* W2SiGe3 (space group Amm2): DFT (LDA) D(E) averaged from about 0.2 eV below to about 0.2 eV above EF 0.244 states/eV per atom
* Li4Zn4As3P (space group P-43m): DFT-PBE V/N 17.3 Å³/atom
* TiMoN (space group I4_1md): MACE-MPA-0 (machine-learned potential) formation energy per atom -0.88 eV/atom
* BaTaSbO6 (space group P312), (11-20) surface, 5.4 Å slab: DFT-PBEsol average nearest-neighbor distance 1.976 angstrom, height difference between the highest and lowest nuclei in the film 4.410 angstrom, smallest interatomic separation 1.797 angstrom
* YNbC2 (space group R-3m), neutral Nb-on-Y antisite, 28-atom cell, from the pure elements: DFT-PBEsol (remark: doubtful: it includes the strain energy of another functional's geometry) defect formation enthalpy ΔHf 0.14 eV
* CrB-type ZrNi, (010) surface, 14.8 Å slab: DFT (LDA) (remark: doubtful: it includes the strain energy of another functional's geometry) specific surface energy 1.90 J m-2
* Ge2SnN4 (space group R3m): DFT-PBEsol formation energy per atom 0.02 eV/atom
* ordered Ga0.5In0.5As (space group P3m1), substitutional Cd on the In site (site 1 of 2), 1/8 substitution: PET-OMat-S (machine-learned potential) ΔE_sub 0.55 eV